{"compound": "bare Ru(0001)", "system": "surface Ru atom (bonded to H and 9 Ru, and to Si of the adsorbate; 0.1 Å above the adsorbate-free surface's top heavy atom) beside reacted SiH2 (split into SiH (on Ru) and H (on Ru)), coverage 0.99 per nm²", "method": "r²SCAN on r²SCAN+rVV10 geometries", "remark": "other products may be lower", "Bader atomic charge q(Ru) in the electronic ground state [e]": -0.17, "Bader charge of Ru with the core hole (hole charge included) [e]": -0.45}